First-principles data

cubic VBaO3, +3% uniaxial strain along [111]; PBEsol; atomic volume: 12.1 Å3/atom
ZnAg2Mg in P4/mmm, on the lattice of MgAg2Sn; r2SCAN; mean distance to the closest neighbouring atom: 3.007 Å; mean bond length between the Zn site and its 12 nearest neighbours: 3.017 Å
Ni2WSi3 in Pmc2_1, +0.75% biaxial strain in the (100) plane; PBEsol; electronic DOS in a window of about ±0.4 eV centered on the Fermi energy: 0.258 states/eV per atom; total energy per atom referenced to zero strain: 1.223 meV per atom; average of the two in-plane principal stresses (tension taken as positive): 2.020 GPa
C10H6Ga2F4N4 in C2/m; rVV10 (remark: doubtful); CBM effective mass: 2.35 m_0
Sc5Ge3 in P6_3/mcm; r2SCAN; unit-cell edge length a: 7.936 Å; c-axis lattice parameter: 5.902 Å; theoretical density: 4.567 g/cc; mean distance to the closest neighbouring atom: 2.757 Å; shortest center-to-vertex distance in the Ge coordination polyhedron: 2.724 Å; longest Ge bond length in the first coordination shell: 3.405 Å [experiment: a = 7.94, c = 5.88 Å (hexagonal)]
CoLaBa2O6 in Fm-3m, -1% biaxial strain in the (001) plane; PET-OMat-S (machine-learned potential); atomic volume: 14.8 Å3/atom
GeO in P6_3mc; rev-vdW-DF2 (remark: doubtful: the cell is unstable against strain in DFT); C11: 38.40 GPa; C12: 76.33 GPa; C13: 8.35 GPa; C33: 30.16 GPa; C44: 10.15 GPa
Mg2PbSe2Te in Cmc21, on the lattice of Mg2CdSe2Te; PBEsol; directional harmonic mean hole mass ⟨1/m_h*⟩⁻¹: 0.771 m_0